Compound	Symmetry	System	Functional	Remark	Result
cubic aluminium arsenide	-	Fe substituting for Al	r2SCAN	-	Bader charge of the Fe atom in charge state 0 0.88 e; Bader charge of the Fe atom in charge state -1 0.76 e
single gas-phase pair of neutral B and Hf atoms	-	ΔE = E_pair − ΣE_atom, lowest electronic state identified	scalar-relativistic r²SCAN	not checked against measurements	V(r = 0.15 Å) 10615.3 eV; V(r = 0.2 Å) 5845.0 eV; V(r = 0.25 Å) 3540.7 eV; V(r = 0.3 Å) 2303.0 eV; V(r = 0.35 Å) 1561.6 eV; V(r = 0.4 Å) 1085.2 eV
single gas-phase pair of neutral Mg and V atoms	-	ΔE = E_pair − ΣE_atom, lowest electronic state identified	scalar-relativistic r²SCAN	not checked against measurements	V(r = 0.45 Å) 821.7 eV; V(r = 0.5 Å) 600.3 eV; V(r = 0.6 Å) 346.6 eV; V(r = 0.7 Å) 219.9 eV
monoclinic zirconium(IV) oxide	P21/c, no. 14	Co substituting for Zr, total magnetic moment 5 μB for q = +2 and 4 μB for q = +1	DD-r²SCAN	the same atoms are lower as another defect; the spin is unsure; the host also self-traps holes; from an extrapolated curve; such barriers missed their lab check, and real ones can be far lower	classical hole capture barrier at charge +1 from the configuration coordinate diagram 0.02 eV; nonradiative hole capture barrier in the Marcus approximation, charge state +1 before capture 0.03 eV
amorphous In-Ga-Zn oxide (In:Ga:Zn = 2:1:1)	-	O atom (bonded to 1 Ga and 2 Zn; to 2 Ga and 2 Zn without the defect; 3.05 Å from the defect) at an O vacancy holding one H (charge -1; as H on metal; the missing O was bonded to 2 In and 2 Zn; nearest metals Zn at 1.5 Å, Zn at 2.1 Å, In at 2.5 Å, In at 2.5 Å and In at 2.9 Å)	HSE06 on r²SCAN geometries	such values missed their lab check; a learned potential made the glass; it may ionize in a larger cell; metals trap two of the electrons, and in HSE06 such forms are almost never as stable as charge +1; includes a lasting rearrangement of the glass	electric quadrupole coupling constant C_Q of the O-17 nucleus 2.83 MHz
gas-phase reaction Li(OiPr) → Li(OH) + propene	-	-	ωB97M(2)//PBE0-D3(BJ)	not checked against measurements	one-step enthalpy of the transition state relative to the reactants at 298 K 245.1 kJ/mol
low-density non-crystalline InGaZnO4 (mass density 4.75 g/cm³)	-	Ga atom (bonded to 4 O; 3.30 Å from the defect) at an O vacancy (charge +2; the missing O was bonded to 1 In, 1 Ga and 1 Zn; nearest metals Zn at 2.3 Å, In at 3.3 Å, Ga at 3.3 Å and In at 3.6 Å)	r2SCAN	such values missed their lab check; a learned potential made the glass; the sign means little, as η is near 1	quadrupole interaction constant C_Q of the ⁷¹Ga nucleus 33.1 MHz; quadrupole asymmetry parameter η 0.94
amorphous indium zinc oxide with an atomic In:Zn ratio of 1:5	-	In atom (bonded to 6 O at 2.10 to 2.39 Å), defect-free quenched configuration #2	r²SCAN with semicore states	such values missed their lab check, which had only other elements; a learned potential made the glass	C_Q(¹¹⁵In) 156 MHz
gas-phase dissociation Ru(EtCp)Et(CO)2⁺ → Ru(EtCp)(CO)2 + C2H5⁺	-	-	ωB97M-V//ωB97X-D3(BJ)	not checked against measurements	dissociation energy D_0 2.75 eV
complexation reaction [Al(C6H4O2)(H2O)4]⁺ + C6H4O2²⁻ → [Al(C6H4O2)2(H2O)2]⁻ + 2 H2O in water	-	ligand, in any protonation state: catecholate	r²SCAN-D4/SMD//B3LYP-D4 with 12 explicit outer waters	the same calculation in ωB97M-V/SMD missed its lab check; the method's mean absolute error on like measurements is 1.9 log units	lg K for complex formation at 25 °C 13.7
HBr adsorbed on α-cristobalite SiO2(101) with 4.9 Si-CH3 per nm²	-	coverage 0.61 per nm², intact	HSE06-D3//r²SCAN+rVV10	not checked against measurements	adsorption energy (negative if bound) -0.33 eV
gas-phase dissociation Ir(thd)(CO)⁺ → Ir(thd) + CO⁺	-	thd: 2,2,6,6-tetramethyl-3,5-heptanedionato	ωB97M-V//ωB97X-D3(BJ)	not checked against measurements	dissociation energy D_0 9.94 eV
rutile TiO2 with 1 Al for Ti and 1 F for O in 8 formula units	-	lowest arrangement found, stress-free, space group Cm, the ideal rutile cell's axes a ≤ b, single domain at 0 K and fixed strain	PBEsol	the same calculation in r2SCAN+rVV10 missed its lab check; the cell is polar, so this may be a frozen ferroelectric's response; undoped rutile TiO2 comes out much too soft	isotropic average of the static dielectric tensor 112; zero-frequency relative permittivity along a 83.9; b-axis static k value 83.9; ε_c(0) 169
wurtzite gallium mononitride	-	Li substituting for Ga, charge 0, spin 1, about Cs symmetry, nucleus: Ga with 4 N at 1.91 to 1.96 Å, 3.84 Å from the atom with the most spin, mean of 2 alike	DD-PBE0 on HSE06 geometries	-	nuclear quadrupole coupling constant (NQCC) of gallium-69 -12.6 MHz; spin-up minus spin-down electron count in the atom's Voronoi cell 0.001 electrons
amorphous Al2O3 with 7.2 F per nm²	-	C atom (in CH3; bonded to 3 H, and to Al of the surface) of reacted AlMe3 (split into C2H6Al (on F) and CH3 (on Al)), coverage 0.90 per nm²	r²SCAN ΔSCF on r²SCAN+rVV10 geometries	not checked against measurements; one small patch, and a learned potential made the glass; the surface is metastable, as it has a lower form; other products may be lower	C 1s XPS chemical shift vs. gas-phase Al(CH3)3 (its C bonded to 3 H and Al) 0.35 eV; initial-state shift ΔE_init(C 1s) relative to C bonded to 3 H and Al in a free AlMe3 molecule 1.07 eV; final-state (screening) part of the C 1s shift (relative to C bonded to 3 H and Al in gaseous AlMe3) -0.72 eV
perovskite SrHfO3 with 1 Ca for Hf and 1 O vacancy in 8 formula units	-	lowest arrangement found, stress-free, space group P1, pseudocubic axes a ≤ b ≤ c	LDA	the same calculation in r2SCAN+rVV10 missed its lab check; the cell is polar, so this may be a frozen ferroelectric's response	soft phonon frequency for polarization along a 40 1/cm; polar soft-mode frequency ω_SM along b 52 1/cm; ω_soft (E ∥ c) 199 1/cm; Δε_soft/ε_ion along a 0.28; relative contribution of the soft mode to the lattice dielectric constant along b 0.08; ratio of the soft-mode dielectric strength to the ionic permittivity along c 0.17